DFT results

Compound	Space group	System	Theory	Remark	Result	measured
AuZn₂	P6̄2m	(101̄1) surface	r²SCAN	-	surface energy per unit area 0.73 J/m^2	-
CdAl₂Te₄	Pmm2	(010) surface	r2SCAN+rVV10	-	surface energy per unit area 0.44 J/m^2	-
Sc4NbP5	I4/mmm	(110) surface	r²SCAN	-	surface energy per unit area 0.74 J/m^2	-
Cs₃PO₄	Pnma	-	HSE06	-	computed bandgap 5.19 eV	-
Nb5MoGeSb	Pmm2	-	r²SCAN	-	magnetic moment per atom 0.00 Bohr magnetons per atom	-
LaGdO₃	Pnma	-	r²SCAN	-	ρ 7.24 g/cc; E_coh per atom 6.96 eV atom⁻¹	-
AgTe₃	Im3̄m	-	r2SCAN+rVV10, from the Fermi surface	-	⟨ħω_p⟩ 6.75 eV	-
MgIn₂Cl₆	R3	-	r2SCAN+rVV10	-	magnetic moment per atom 0.00 Bohr magnetons per atom	-
fergusonite-type SmTaO₄	-	-	HSE06	4f levels left out	computed bandgap 5.71 eV	optical gap 3.68 eV (diffuse reflectance)
Ti4Be5Si3	Amm2	-	r²SCAN	the magnetic order is undecided	largest atomic magnetic moment 0.30 Bohr magnetons; Js 0.11 T; magnitude of the spin polarisation of the Fermi-level density of states 14 %; FM stabilisation energy against the most favourable competing order 0.0 meV per magnetic atom	-
Nb₁₂Sn₂GeSb	Fm3̄	-	r²SCAN	-	V/N 18.2 Å^3/atom	-
ZnIn2GeN4	Pmn21	temperature: 300, grain: 20	r2SCAN+rVV10	-	c-axis lattice thermal conductivity at 300 K from the Boltzmann transport equation with r2SCAN 37.88 W/(m·K)	-